Q: What does r²SCAN give for the (11-20) surface of La3FeAlS7 in P63 (ending in La over La, from the bulk band edges)?
A: The ionisation energy is 3.43 eV.

Task: estimate the r²SCAN result for orthorhombic CdSiN₂(110) in Pna2₁, no. 33 (outermost layer CdN, subsurface Cd, from the bulk band edges).
Answer: ionisation energy 5.02 eV

Task: estimate the r²SCAN result for hexagonal Ba(ClO₄)₂·3H₂O(0001) in P6₃/m, no. 176 (outermost layer O, subsurface 3 O, from the bulk band edges).
Answer: ionisation energy 8.17 eV

Q: What does r²SCAN give for triclinic copper arsenate(011) in P1̄, no. 2 (outermost layer Cu, subsurface O, from the bulk band edges)?
A: The ionisation energy is 6.88 eV.

Task: estimate the r²SCAN result for cubic Hf₃GeO₈(100) in P4̄3m, no. 215 (outermost layer 2 O, subsurface HfGe, from the bulk band edges).
Answer: ionisation energy 7.97 eV

Task: estimate the HSE06 result for the (110) surface plane of monoclinic SrLaO₂(O₂) in Cm, no. 8 (outermost layer O, subsurface O and La, from the bulk band edges).
Answer: ionisation energy 7.30 eV

Task: estimate the r²SCAN result for orthorhombic potassium monofluorophosphate(001) in Pnma, no. 62 (outermost layer O (out of OF), subsurface F (out of OF), K, P, 2 O, K, K, 2 O, P, K, OF, OF and K, from the bulk band edges).
Answer: ionisation energy 6.34 eV

Q: What does HSE06 give for tetragonal La₃CrN₅(101) in I4/mcm, no. 140 (outermost layer a half-occupied layer of N, subsurface N and La, from the bulk band edges)?
A: The ionisation energy is 4.14 eV.

Task: estimate the r²SCAN result for cubic Mg₄P₆N₁₂Se(211) in I4̄3m, no. 217 (outermost layer a half-occupied layer of N, subsurface 2 P, from the bulk band edges).
Answer: ionisation energy 7.39 eV

Task: estimate the HSE06 result for the (100) surface of Sn2S3 in P21/m (ending in S over SnS, from the bulk band edges).
Answer: ionisation energy 5.50 eV
Measurements on Sn2S3 (Pnma) find an ionisation energy of 4.66 eV (single crystal, 300 K, XPS).

Q: What does r²SCAN give for tetragonal arsenic(V) oxide(100) (outermost layer 2 O, subsurface As, from the bulk band edges)?
A: The ionisation energy is 9.75 eV.

Q: What does HSE06 give for the (110) surface of Gd2NiO4 in I4/mmm (ending in half a plane of O over Gd2NiO2, from the bulk band edges)?
A: The ionisation energy is 5.59 eV.

Task: estimate the r²SCAN result for hexagonal Sr₂Zn₂Sb₂O(101̄1) in P6₃/mmc, no. 194 (outermost layer a half-occupied layer of SrZn₂, subsurface O, from the bulk band edges).
Answer: ionisation energy 3.10 eV

Q: What does r²SCAN give for double perovskite Ba₂MgUO₆(100) (outermost layer a half-occupied layer of Ba₂O₂, subsurface MgUO₄, from the bulk band edges)?
A: The ionisation energy is 4.20 eV.

Task: estimate the HSE06 result for the (001) surface of Mg2Sn2AsP3 in C2 (ending in half a plane of As over Mg, from the bulk band edges).
Answer: ionisation energy 5.09 eV

Q: What does HSE06 give for monoclinic palladium selenite(001) in P2₁/m, no. 11 (outermost layer Se, subsurface 2 O, from the bulk band edges)?
A: The ionisation energy is 6.39 eV.

Task: estimate the r²SCAN result for the (110) surface plane of high-pressure clinoenstatite (magnesium metasilicate) in C2/c, no. 15 (outermost layer O, subsurface Mg, from the bulk band edges).
Answer: ionisation energy 7.73 eV

Q: What does HSE06 give for orthorhombic Ba₂Ge(001) in Pnma, no. 62 (outermost layer Ba, subsurface Ge, from the bulk band edges)?
A: The ionisation energy is 1.97 eV.

Task: estimate the r2SCAN+U result for orthorhombic BaPr₂NiO₅(100) in Immm, no. 71 (outermost layer BaPr₂NiO₅, subsurface BaPr₂NiO₅, from the bulk band edges) (remark: 4f levels left out).
Answer: ionisation energy 3.93 eV

Q: What does r²SCAN give for monoclinic CuAuSe₄(100) in P2₁/m, no. 11 (outermost layer Cu, subsurface Se, from the bulk band edges)?
A: The ionisation energy is 4.58 eV.

Task: estimate the r²SCAN result for Nowotny–Juza lithium zinc nitride(311) (outermost layer a half-occupied layer of Li, subsurface Zn, from the bulk band edges).
Answer: ionisation energy 3.65 eV

Q: What does r²SCAN give for the (01-12) surface of delafossite CuInO2 in R-3m (ending in O over CuIn, from the bulk band edges)?
A: The ionisation energy is 4.91 eV.

Q: What does r²SCAN give for 2H-silver gallium oxide(101̄0) in P6₃/mmc, no. 194 (outermost layer AgO₂, subsurface 2 Ga, from the bulk band edges)?
A: The ionisation energy is 5.86 eV.

Task: estimate the r²SCAN result for tetragonal Ba₃Si₄(100) in P4₂/mnm, no. 136 (outermost layer a half-occupied layer of Ba, subsurface Si, from the bulk band edges) (remark: The ionisation energy lies outside the usual range, so it may be wrong).
Answer: ionisation energy 1.73 eV